First-principles data

r2SCAN+rVV10 predicts that a single Mo adatom on a MoS$_2$ monolayer (remark: functionals disagree on its spin) has a distance to the nearest S atom (at the easiest hop's saddle) of 2.58 Å, a height above the clean surface's outermost atom (at the easiest hop's saddle) of 2.04 Å, a Bader charge (at the easiest hop's saddle) of 0.53 e and a magnitude of its Hirshfeld spin moment (at the easiest hop's saddle) of 4.84 μB.
HSE06+rVV10 on r2SCAN+rVV10 geometries predicts that one sodium atom on an unsupported, defect-free monolayer of 1T-HfSe$_2$ (remark: not checked against measurements; may not be converged) has a barrier to pass through the sheet from where it lands of 4.62 eV.
r2SCAN+rVV10//rev-vdW-DF2 predicts that the reaction AlH(CH3)2I* + ScI2* → AlH(CH3)I* + Sc(CH3)I2* on Al/Sc-terminated Al3Sc(111) (remark: the same calculation in rev-vdW-DF2 missed its lab check; close to its periodic image, so may depend on the cell's size; only an estimate, as no saddle converged) has an activation barrier from the separately adsorbed reactants of 0.22 eV.
harmonic transition-state theory on RPBE//rev-vdW-DF2 gives the elementary step CH$_3$CHCH$_3$* → CH$_3$CCH$_3$* + H* on the Al-terminated (110) surface of γ-TiAl a log10 of the forward rate constant in s⁻¹ (200 °C) of -0.5, a log10 of the forward rate constant in s⁻¹ (300 °C) of 1.9, a log10 of the forward rate constant in s⁻¹ (400 °C) of 3.6 and a log10 of the backward rate constant in s⁻¹ (300 °C, per site at unit coverages) of 5.1.
a mean-field microkinetic model on RPBE//rev-vdW-DF2 (worse than guessing on published processes) gives thermal Al$_3$Ta ALD on Al$_3$Ta(110) with Al termination (TaCp(CO)4 precursor pulse, then Al(CH$_3$)$_3$ co-reactant pulse) (doses: 10 Pa for 2 s then 100 Pa for 10 s, with 5 s purges) (remark: this model missed its lab check; the model has no sink for the precursor's carbon, so any that stays limits growth; no growth of Al3Ta; that may be false, as this functional puts deposition too far uphill) a net Al growth per cycle (100 °C) of 0.00 atoms/nm², a net Ta growth per cycle (100 °C) of 0.00 atoms/nm², a net Al growth per cycle (200 °C) of 0.00 atoms/nm² and a net Ta growth per cycle (200 °C) of 0.00 atoms/nm².
r2SCAN+rVV10//rev-vdW-DF2 gives SiBr$_3$CH$_3$/Mo(110) (remark: the same calculation in rev-vdW-DF2 missed its lab check on binding energies) a harmonic free energy of adsorption at 10 Pa (200 °C) of 0.15 eV, a harmonic free energy of adsorption at 10 Pa (300 °C) of 0.40 eV and a harmonic free energy of adsorption at 10 Pa (400 °C) of 0.65 eV.
r2SCAN gives an O vacancy holding one H (charge 0; as H on metal; the missing O was bonded to 1 Ga and 3 Zn; nearest metals Ga at 1.8 Å, Zn at 1.9 Å, Zn at 2.2 Å, Zn at 2.7 Å and Zn at 3.3 Å) in amorphous In-Ga-Zn-O (In:Ga:Zn = 1:3:6) (remark: not checked against measurements; a learned potential made the glass; this form is never the stable one in HSE06) a standard deviation of the whole ESR pattern from In, Ga and H hyperfine splittings of 99.2 mT, a standard deviation of the whole ESR pattern from In, Ga and H hyperfine splittings (without the nucleus that adds most) of 5.0 mT and a participation ratio of the spin (as a share of a cell of about 150 atoms) of 0.037.
RPBE//rev-vdW-DF2 predicts that the surface step CH$_3$C(C)NCHC* + O* → CH$_2$C(C)NCHC* + OH* on the (111) face of nickel has an activation barrier from the separately adsorbed reactants of 1.42 eV.
r2SCAN gives an O atom (bonded to 1 In, 1 Ga and 1 Zn; 2.95 Å from the defect) at an O vacancy (charge +2; the missing O was bonded to 3 In and 1 Zn; nearest metals In at 2.1 Å, Zn at 2.2 Å, In at 2.4 Å, In at 2.9 Å and Ga at 3.0 Å) in non-crystalline InGaZnO$_4$ (remark: such values missed their lab check; a learned potential made the glass) a quadrupole coupling C_Q of ¹⁷O of 4.65 MHz and a field-gradient asymmetry η of 0.78.
r2SCAN predicts that a Zn atom (bonded to 4 O; 3.89 Å from the defect) at an O vacancy (charge +2; the missing O was bonded to 4 Zn; nearest metals Zn at 1.9 Å, Zn at 2.0 Å, Zn at 2.1 Å, Zn at 2.5 Å and Zn at 2.9 Å) in amorphous In-Zn oxide (In:Zn = 1:5) (remark: such values missed their lab check; a learned potential made the glass) has a quadrupole coupling C_Q of ⁶⁷Zn of 22.4 MHz and a field-gradient asymmetry η of 0.59.
HSE06-D3(BJ)//r2SCAN+rVV10 gives the reaction Sc* + 3 F* + 3 HCl(g) → Sc vacancy + ScCl3(g) + 3 HF(g) at a top Sc atom (originally bonded to 5 F) on ScF3(100) at its fivefold site (1.62 nm² cell) (remark: r2SCAN+rVV10 missed its lab check on which materials etch; the vacancy's form may be peculiar to r2SCAN+rVV10) an overall reaction energy per atom removed of 6.06 eV.
scalar-relativistic r2SCAN gives an isolated pair of neutral H and Zr atoms (lowest electronic state found) a highest occupied orbital energy (0.6 Å apart) of -3.66 eV, a highest occupied orbital energy (0.7 Å apart) of -3.40 eV, a highest occupied orbital energy (0.8 Å apart) of -4.22 eV, a highest occupied orbital energy (0.9 Å apart) of -4.06 eV, a highest occupied orbital energy (1 Å apart) of -3.91 eV and a highest occupied orbital energy (1.1 Å apart) of -3.79 eV.
detailed balance with unit sticking on RPBE//rev-vdW-DF2 predicts that CH3NH2 adsorbed on Al-terminated Al3Ti(110) (remark: the same calculation in rev-vdW-DF2 missed its lab check on binding energies) has a log10 of the desorption rate constant in s⁻¹ (200 °C) of 11.3, a log10 of the desorption rate constant in s⁻¹ (300 °C) of 12.1 and a log10 of the desorption rate constant in s⁻¹ (400 °C) of 12.7.
r2SCAN ΔSCF on r2SCAN+rVV10 geometries predicts that a Cl atom (bonded to Si, and to Al of the surface; one of 2 alike) of intact adsorbed SiH2Cl2 on clean (0001) face of Al$_2$O$_3$ in the alpha phase (adsorption density 0.73 nm⁻²) (remark: its lab check passed, but had no case like this; at best metastable, as a reacted form is lower) has a core-level Cl 2p3/2 binding energy (from the vacuum level of the adsorbate-free surface, calibrated to one measured line) of 206.62 eV.
PBEsol gives polar orthorhombic (Pca21) HfO2 with Ba on 3.12% of the cation sites and Nb on 6.25% of the cation sites (stress-free, one quasi-random Hf29Nb2BaO64 cell, single domain, axis 1 the long one and 3 along the polarization as counted from fluorite) (remark: not checked against measurements) an elastic constant C44 of 85 GPa, an elastic constant C55 of 85 GPa and an elastic constant C66 of 123 GPa.
CCSD(T)//ωB97X-D3(BJ) gives dissociative ionization of gaseous SI by electron impact to give S + I⁺ + 2 e⁻ (remark: not checked against measurements) a thermochemical threshold energy at 0 K of 12.35 eV.
PBEsol on rescaled r2SCAN geometries gives a self-supporting film (orientation (111), thickness 0.4 nm) of cubic zirconium(III) nitride (space group Fm$\bar{3}$m) (3 atomic planes, both outermost planes Zr, [1$\bar{2}$1] transport at 300 K) (remark: not checked against measurements) a ballistic conductance per width of 6.54 G₀/nm, a ballistic conductance per cross-sectional area of 1.29 ×10¹⁵ S/m², a ratio to the bulk's ballistic conductance per area of 1.12, a ratio to the bulk's conductivity (at the same constant relaxation time) of 0.479 and a share of the ballistic conductance in the majority spin channel of 38 %.
r2SCAN predicts that the 3C polytype of SiC (F-43m) with germanium substituting for 3.12% of the carbon at a dopant density of 1.5×10²¹ cm⁻³ (periodically doped with neutral impurities, r2SCAN cell parameters from before doping, excluding SOC) (remark: not checked against measurements; the valence band edge is ill-defined) has a theoretical mean energy of the Ge p level in the gap (above the valence band edge) of 0.080 eV, a theoretical bottom of the Ge p level in the gap (above the valence band edge) of -0.20 eV, a theoretical top of the Ge p level in the gap (above the valence band edge) of 0.39 eV, a filling of the Ge p level in the gap of 100 % and a share on Ge of the Ge p level in the gap of 27 %.
r2SCAN+rVV10 gives the etch step HBr(g) → Br (on 3 Ir) + H (on 1 Ir) (HBr breaking its H-Br bond) on Ir(111) at zero adsorbate coverage (lateral cell area of 1.02 nm²) (remark: not checked against measurements) a reaction energy (from the separated reactants to the product) of -1.86 eV.
transition-state theory on r2SCAN+rVV10 predicts that the reaction Ru(PhEt)(Et-chd) → C16H21Ru* + H* (by C-H scission; Ru(PhEt)(Et-chd) = (1-ethyl-1,4-cyclohexadiene)(ethylbenzene)ruthenium) on Cu$_2$O(100) model of the Cu native oxide, with 5.6 bridging OH sites per nm² (A = 1.43 nm², P = 10 Pa) (remark: this method missed its lab check on sticking probabilities; a by-product's leaving isn't counted; a lower path may exist; crowded by its periodic images; the product can fall back, so it assumes a further step that takes 1 s; with estimated vibrations) has a log10 of the net rate per site in s⁻¹, ignoring competing reactions (150 °C) of -16.9, a log10 of the net rate per site in s⁻¹, ignoring competing reactions (250 °C) of -16.7, a log10 of the net rate per site in s⁻¹, ignoring competing reactions (350 °C) of -16.6 and a log10 of the net rate per site in s⁻¹, ignoring competing reactions (450 °C) of -16.5.
r2SCAN-D4//ωB97X-D3(BJ) gives the gas-phase dissociative ionization e⁻ + GeH2(OMe)2 → GeH2(OMe) + OCH3⁺ (rearranged) + 2 e⁻ (remark: not checked against measurements) a thermochemical threshold energy at 0 K of 11.04 eV.
LAK on r2SCAN geometries gives a Zn atom (neighbours O at 1.83, 1.85 and 1.97 Å; nearest metal Zn at 2.66 Å; 2.31 Å from the defect) at an O vacancy (charge +1; the missing O was bonded to 1 In and 3 Zn; nearest metals In at 2.2 Å, Zn at 2.2 Å, Zn at 2.3 Å, Zn at 2.5 Å and Zn at 3.7 Å) in amorphous In-Ga-Zn-O (In:Ga:Zn = 2:1:2) (remark: a learned potential made the glass; it may ionize in a larger cell; this form is never the stable one in HSE06) a net s spin on the atom (in its PAW sphere) of 0.000 electrons, a net p spin on the atom (in its PAW sphere) of 0.002 electrons and a net d spin on the atom (in its PAW sphere) of 0.007 electrons.
HSE06 predicts that the point defect B$_\text{C}$ in 4H-carborundum (4H polytype, charge +1, spin 1, on the quasi-cubic site of C, about Cs symmetry, nucleus: Si with 3 C at 1.86 to 1.89 Å and 1 B at 2.01 Å, 2.01 Å from the atom with the most spin, mean of 2 alike) (remark: the ground state is unsure) has a net spin on the atom (in its Voronoi cell) of 0.088 electrons, a net p spin on the atom (in its PAW sphere) of 0.047 electrons and a net d spin on the atom (in its PAW sphere) of 0.019 electrons.
RPBE//r2SCAN+rVV10 predicts that the reaction HfCp(NMe2)3 → C11H22HfN3* + H* (by C-H scission, on the surface's metal atoms; HfCp(NMe2)3 = (cyclopentadienyl)tris(dimethylamido)hafnium) on (2×1) oxygen-covered W(110) surface (½ ML in threefold sites) (lateral cell area: 1.13 nm²) (remark: r2SCAN+rVV10 missed its lab check on barriers; crowded by its periodic images) has an activation barrier (from the adsorbed state) of 1.46 eV and a transition-state energy (relative to the separated reactants) of 3.45 eV.